Calculated properties

GGA-PBEsol run on CsHgBrI2 in P21/m, no. 11 (remark: doubtful) finished: hole effective mass mh* harmonically averaged over directions = 1.384 mₑ
r2SCAN meta-GGA run on Ga2AlB2As5 in R3m, no. 160 finished: hole effective mass mh* harmonically averaged over directions = 0.188 mₑ
rVV10 run on Mo3S5Te in Cm, no. 8 finished: hole effective mass mh* harmonically averaged over directions = 0.915 mₑ, Hill-averaged shear modulus GH = 30.86 GPa, Young's modulus (Voigt–Reuss–Hill average) = 77.14 GPa, Voigt-Reuss-Hill Poisson ratio ν_VRH = 0.250
HLE16 run on SrGe2I3Br3 in Cm, no. 8 (remark: doubtful) finished: hole effective mass mh* harmonically averaged over directions = 1.621 mₑ
GGA-PBEsol run on Fr4HfTe4 in I-42m, no. 121 finished: hole effective mass mh* harmonically averaged over directions = 1.248 mₑ, Hill-averaged shear modulus GH = 4.32 GPa, Young's modulus (Voigt–Reuss–Hill average) = 11.64 GPa, C11 = 20.63 GPa, C12 = 8.20 GPa
GGA-PBEsol run on BaTiAsPO8 in P3, no. 143 finished: hole effective mass mh* harmonically averaged over directions = 2.916 mₑ, median photon energy of the optical transitions = 7.886 eV, alloy formation enthalpy from the P-3 parent compounds BaTiAs2O8 and BaTiP2O8 = 4.309 meV per atom
r2SCAN meta-GGA run on LiFeSn2O6 in C2/c, no. 15 (remark: not the ground state; doubtful) finished: hole effective mass mh* harmonically averaged over directions = 4.706 mₑ
r2SCAN+D3(BJ) run on Mg2AlGaS5 in C2/m finished: hole effective mass mh* harmonically averaged over directions = 0.859 mₑ, alloy formation enthalpy from the P-3m1 parent compounds Mg2Ga2S5 and Mg2Al2S5 = 0.325 meV per atom
GGA-PBEsol run on Zn4S3Te in I-42m, no. 121 finished: hole effective mass mh* harmonically averaged over directions = 0.306 mₑ, Hill-averaged shear modulus GH = 31.27 GPa, Young's modulus (Voigt–Reuss–Hill average) = 81.72 GPa, C11 = 96.62 GPa, C12 = 57.21 GPa, C13 = 57.67 GPa
r2SCAN+SOC run on RbK2P in Fm-3m, no. 225 (remark: doubtful) finished: hole effective mass mh* harmonically averaged over directions = 1.201 mₑ
GGA-PBEsol run on RbCdSbBr2Cl4 in C2 (remark: doubtful) finished: hole effective mass mh* harmonically averaged over directions = 4.194 mₑ
r2SCAN+D4 run on In5P2As3 in I-4m2, no. 119 finished: hole effective mass mh* harmonically averaged over directions = 0.092 mₑ
r2SCAN meta-GGA run on Rb4ICl7 in Amm2, no. 38 (remark: doubtful) finished: hole effective mass mh* harmonically averaged over directions = 1.901 mₑ
r2SCAN meta-GGA run on SrCa3Cd4P6 in Cm finished: hole effective mass mh* harmonically averaged over directions = 0.374 mₑ, alloy formation enthalpy from the C2/m parent compounds Sr2Cd2P3 and Ca2Cd2P3 = 0.074 meV per atom
HSE06 hybrid DFT run on K2SBrCl5 in I4mm, no. 107 finished: hole effective mass mh* harmonically averaged over directions = 1.665 mₑ, alloy formation enthalpy from the Fm-3m parent compounds K2SCl6 and K2SBr6 = 3.540 meV per atom
GGA-PBEsol run on Na2Pb2S3 in C2/m finished: hole effective mass mh* harmonically averaged over directions = 0.403 mₑ, Hill-averaged shear modulus GH = 13.88 GPa, Young's modulus (Voigt–Reuss–Hill average) = 35.11 GPa, Voigt-Reuss-Hill Poisson ratio ν_VRH = 0.265, isotropic aggregate VP = 3.047 km/s
mTASK run on TeSeO4 in Pmc21 (remark: doubtful) finished: hole effective mass mh* harmonically averaged over directions = 2.548 mₑ
GGA-PBEsol run on KNaCu2Te2 in P-3m1, no. 164 finished: hole effective mass mh* harmonically averaged over directions = 0.165 mₑ, Hill-averaged shear modulus GH = 20.59 GPa, Young's modulus (Voigt–Reuss–Hill average) = 51.54 GPa, C11 = 105.0 GPa, C12 = 41.53 GPa
GGA-PBEsol run on BiSb3W2O12 in Cm, no. 8 (remark: doubtful) finished: hole effective mass mh* harmonically averaged over directions = 2.967 mₑ
mBEEF run on Rb4Au2O in C2/m, no. 12 finished: hole effective mass mh* harmonically averaged over directions = 7.659 mₑ
r2SCAN meta-GGA run on Pb3SrO4 in Cmmm (remark: doubtful: the gap is so narrow that the bands may be inverted) finished: hole effective mass mh* harmonically averaged over directions = 0.097 mₑ
SOGGA run on ZrPbO4 in I41/a finished: hole effective mass mh* harmonically averaged over directions = 2.515 mₑ
r2SCAN meta-GGA run on Cu2SiO3 in Cmc21 (remark: doubtful: it relaxed to a cell whose proportions differ from the given one's by over 8%) finished: hole effective mass mh* harmonically averaged over directions = 1.856 mₑ
rev-vdW-DF2 run on Th3ZrN4I4 in I4mm (remark: doubtful) finished: hole effective mass mh* harmonically averaged over directions = 0.522 mₑ
r2SCAN+D4 run on Bi2Te3 in R3m, no. 160, atomically thin sheet, 2-layer finished: hole effective mass mh* harmonically averaged over directions = 0.582 mₑ
r2SCAN meta-GGA run on CuZnGaS3 in Cm, no. 8 finished: hole effective mass mh* harmonically averaged over directions = 0.518 mₑ, Hill-averaged shear modulus GH = 37.05 GPa, Young's modulus (Voigt–Reuss–Hill average) = 96.57 GPa, Voigt-Reuss-Hill Poisson ratio ν_VRH = 0.303, isotropic aggregate VP = 5.521 km/s, polycrystalline shear wave velocity = 2.933 km/s
GGA-PBEsol run on CsAcS2 in R3m, no. 160 (remark: doubtful) finished: hole effective mass mh* harmonically averaged over directions = 1.946 mₑ
r2SCAN+rVV10 run on Zr2Sn2S7Se in Pm, no. 6, atomically thin sheet, 2-layer (remark: doubtful) finished: hole effective mass mh* harmonically averaged over directions = 0.447 mₑ
r2SCAN meta-GGA run on Mg2Zn4Se2S3Te in Cm, no. 8 finished: hole effective mass mh* harmonically averaged over directions = 0.405 mₑ, alloy formation enthalpy from the Cm parent compounds Mg2Zn4Se5Te and Mg2Zn4S5Te = -2.229 meV per atom
DFT-LDA run on CsRb3Ge2Cl6Br2 in Amm2, no. 38 (remark: doubtful) finished: hole effective mass mh* harmonically averaged over directions = 0.228 mₑ
r2SCAN meta-GGA run on SrCaGeO4 in Cmcm, no. 63 (remark: doubtful) finished: hole effective mass mh* harmonically averaged over directions = 1.337 mₑ
GGA-PBEsol run on InGaAl2S6 in R3, no. 146 finished: hole effective mass mh* harmonically averaged over directions = 0.630 mₑ, Hill-averaged shear modulus GH = 42.67 GPa, Young's modulus (Voigt–Reuss–Hill average) = 111.3 GPa, highest zone-center phonon frequency of the computed cell = 380.9 cm^-1, alloy formation enthalpy from the R3c parent compounds InAlS3 and GaAlS3 = 3.729 meV per atom, Voigt-Reuss-Hill Poisson ratio ν_VRH = 0.305